Computed values

HSE06 on r2SCAN geometries predicts that an O atom (bonded to 1 In, 1 Ga and 1 Zn; 2.83 Å from the defect) at an O vacancy (charge +2; the missing O was bonded to 3 In; nearest metals In at 2.2 Å, In at 2.3 Å, In at 2.4 Å, Zn at 2.8 Å and Ga at 3.4 Å) in amorphous InGaZnO4 generated with a cooling rate of 3 K/ps (remark: such values missed their lab check; a learned potential made the glass; includes a lasting rearrangement of the glass) has a ¹⁷O quadrupolar coupling constant C_Q of 6.27 MHz.